Simulation summary

hybrid DFT (HSE06) gives Sc2Se3 [Fddd, no. 70] a ΔEf of -1.97 eV per atom.

r2SCAN+SOC predicts that CeRu2P2 [I4/mmm, no. 139] (remark: doubtful: it includes the strain energy of another functional's geometry) has a ΔEf of -1.11 eV per atom.

DFT (r2SCAN) predicts that ordered Mg0.25Hg0.25Zn0.5Te [I-42m, no. 121] has a ΔEf of -0.58 eV per atom.

DFT (LDA) gives ReSeTe [F-43m, no. 216] (remark: doubtful: it includes the strain energy of another functional's geometry) a ΔEf of -0.27 eV per atom.

SevenNet-l3i5 (machine-learned potential) predicts that Sr2PdNiAs4 [Amm2, no. 38] has a ΔEf of -0.76 eV per atom.

DFT (PBEsol) gives Ir4MgCd2Si [Amm2, no. 38] a ΔEf of -0.11 eV per atom.

DFT (r2SCAN) predicts that SrCaNiSi3 [P-62m, no. 189] has a ΔEf of -0.54 eV per atom.

optB88-vdW gives Mn5Al8 [R3m] (remark: doubtful: it includes the strain energy of another functional's geometry) a ΔEf of -0.22 eV per atom. In the lab, it shows a formation enthalpy of -40.8 kcal/mol (298 K).

DFT (PBEsol) predicts that PtNiAgAl3 [P3m1, no. 156] has a ΔEf of -0.44 eV per atom.

PET-OMat-S (machine-learned potential) gives Cu8In [I4/mmm, no. 139] a ΔEf of 0.02 eV per atom.

DFT (r2SCAN) predicts that LaPbSbO6 [P312, no. 149] has a ΔEf of -2.04 eV per atom.

hybrid DFT (HSE06) gives CSi3 [Pmmn] (remark: doubtful: it includes the strain energy of another functional's geometry) a ΔEf of 0.15 eV per atom.

SG4 predicts that In4NP2As [Cm, no. 8] (remark: doubtful: it includes the strain energy of another functional's geometry) has a ΔEf of 0.00 eV per atom.

PET-OMat-S (machine-learned potential) predicts that Lu4As2SbBi [P2/m, no. 10] has a ΔEf of -1.13 eV per atom.

DFT (r2SCAN) predicts that Fe5Ge [P-3m1, no. 164] (remark: doubtful) has a ΔEf of -0.05 eV per atom.

DFT (r2SCAN) gives AcHO2 [P2_1/m, no. 11] a ΔEf of -2.74 eV per atom.